Computed values

compound, space group, theory, remark, result
La3PtBi2Sb, R3m, r2SCAN+D4, -, magnetic moment 0.00 μB per atom
MgMn6O12, Cc, r2SCAN+U, -, bulk modulus B 127 GPa
vanadium(III) oxyfluoride (VOF), P2/m, r2SCAN+U, -, formation energy per atom -2.79 eV per atom
WCoB, Pnma, r²SCAN, -, bulk modulus B 357 GPa
PtZr2O6, P42/mnm, HSE, -, computed energy band gap 2.64 eV
BaRu2O6, P-31m, HSE, -, computed direct band gap 2.30 eV; D_calc 5.42 g/cc; ΔE vs. competing phases -47 meV per atom
LaY3H6, R-3m, r2SCANh, the crystal is unstable, decomposition energy per H2 released 1.20 eV per molecule
W2MnB4, Immm, r²SCAN, -, modulus of rigidity (G) 176 GPa; Young's modulus 436 GPa